Simulation summary

Compound & Symmetry & Case & measured & Method & Remark & Result \\
\hline
ordered Sn₀.₂Ge₀.₆Si₀.₂ & Cm, monoclinic & - & - & vdW-DF-cx & - & density of states within about 0.4 eV of the Fermi level 0.056 states/eV per atom \\
Hg₆SSe₅ & Cm, monoclinic & - & - & HSE06 & - & calculated gap between filled and empty levels 0.106 eV \\
Zr4C2TeSe & P-6m2 & (11-20) surface, 8.7 Å film & - & LDA & - & density of states within about 0.2 eV of the Fermi level 0.569 states/eV per atom \\
CrAu₈ & I4/mmm, tetragonal & - & - & PBEsol & - & volume 16.8 Å³/atom \\
Sn₄Ge₃Si₅ & Pm, monoclinic & neutral interstitial Si, calculated in a cell of 24 atoms & - & r²SCAN & - & largest shift of a host atom 1.337 Å \\
(112̄0) Au₅In₂Sb₂ surface & P3̄m1, trigonal & 4.1 Å thick & - & PBEsol & doubtful & work function 4.69 eV \\
(100) ZrRuAl surface & Cmcm, orthorhombic & 8.2 Å thick & - & HSE06 & - & calculated band gap 0.00 eV \\
Sc₄HfN₄ & I4/m, tetragonal & - & - & PBEsol & - & density of states within about 0.4 eV of the Fermi level 0.315 states/eV per atom \\
(112̄0) In₂AlN₃ surface & P3̄m1, trigonal & 7.9 Å thick & - & LDA & doubtful: it includes the strain energy of another functional's geometry & surface energy 1.91 J/m2 \\
Cd₂GeSe₄ & Fmm2, orthorhombic & - & - & r²SCAN & - & median energy of the optical transitions 5.208 eV \\
La2VIr4Si3 & P-4m2 & Ga substituting for Si (5-fold site), 1 in 9 & - & r²SCAN & - & substitution energy 0.87 eV \\
LaLuCu₂O₂Se₂ & P4mm, tetragonal & F substituting for O, 1/8 substitution & - & HSE06 & - & calculated widest gap near the Fermi level 2.026 eV; calculated gap between filled and empty levels 0.000 eV \\
SrMnRhGe₂ & - & thin (100)-oriented layer, approx. thickness 8 Å, Ti instead of the outermost Mn & - & HSE06 & - & net moment 0.48 μB/atom \\
(100) TlGaSe₂ surface & I4/mcm, tetragonal & 4.0 Å thick & - & PBEsol & - & calculated smallest direct gap 0.942 eV \\
Cu2SnBr6 & - & neutral Cu-on-Sn antisite in a sheet, 36-atom cell & - & LDA & doubtful & net spin moment of the cell 0.000 μB; largest spin moment on one atom 0.000 μB \\
(112̄0) RbNaTlBi surface & R3m, rhombohedral & 10.6 Å thick & - & rev-vdW-DF2 & - & electron affinity 2.61 eV \\
(100) Fe₅Co₃ surface & I4/mmm, tetragonal & 5.9 Å thick & - & HSE06 & doubtful: it includes the strain energy of another functional's geometry & surface energy 2.42 J/m2 \\
Ti₃Ru₂Fe & P4/mmm, tetragonal & Mn substituting for Ru, 25% Mn doping & - & PBEsol & doubtful: the average over energy may be far from the value at the Fermi level itself, and can even change the other way & density of states within about 0.4 eV of the Fermi level 0.481 states/eV per atom \\
ordered SrAu₂Ga₁.₅Al₀.₅ & P4̄m2, tetragonal & neutral Ga monovacancy (5-fold site), calculated in a cell of 30 atoms & - & r²SCAN & - & mean outward shift of the defect site's first shell of neighbours -0.072 Å; largest shift of a host atom 0.330 Å \\
ScSnGe₂ & Cmcm, orthorhombic & - & - & LDA & doubtful: it includes the strain energy of another functional's geometry & energy of mixing from ScGe3 and ScSn3 in the P63/mmc structure 15.96 meV/atom \\
BaTiO3 & C2/m & (001) surface, 12.1 Å film & - & PBEsol & - & ionization energy 6.26 eV \\
MgBiS2Br & C2/m & (100) surface, 6.3 Å film & - & rMS-RPBEl & - & ionization energy 5.30 eV \\
B2 TiRu & Pm3̄m, cubic & Mg substituting for Ru, 1/16 substitution & - & r2SCAN+SOC & - & density of states within about 0.4 eV of the Fermi level 0.303 states/eV per atom \\
InGa3As2Sb2 & Cm & - & - & r²SCAN & - & bulk modulus 57 GPa \\
CdIn₂SnAs₄ & I4̄2m, tetragonal & - & - & r²SCAN & - & bulk modulus 56 GPa \\
Pb₃STeSe & C2, monoclinic & - & - & GW (G0W0 from r2SCAN) & - & calculated band gap 0.71 eV \\
Mg2Rh2Si & P4/mbm & - & - & PBEsol & without LO-TO splitting & top optical phonon 427 cm-1 \\
NbV₂Sn₂S₁₀ & P3̄m1, trigonal & Bi substituting for Sn, 1/6 substitution & - & r²SCAN & doubtful & net spin moment of the cell 7.41 μB \\
BaAu₂O₂ & I4₁/amd, tetragonal & neutral O monovacancy, 30-atom host supercell, chemical potentials taken from the elemental phases & - & PBEsol & - & defect formation energy 1.97 eV \\
Zr & Fm-3m & (110) surface, 14.2 Å film & bulk Zr (hexagonal, P63/mmc): band gap = 0 eV (a metal, no gap) & HSE06 & - & calculated band gap 0.00 eV \\
V₆RhGa & Pm3̄, cubic & Au substituting for Rh, 1/4 substitution & - & r2SCAN+rVV10 & - & substitution energy 1.13 eV \\
Ti₅Ru₈Al₃ & P2/m, monoclinic & neutral Ti monovacancy (next to 1 Al, 8 Ru and 5 Ti), calculated in a cell of 32 atoms & - & r2SCAN+rVV10 & - & density of states within about 0.4 eV of the Fermi level 0.607 states/eV per atom \\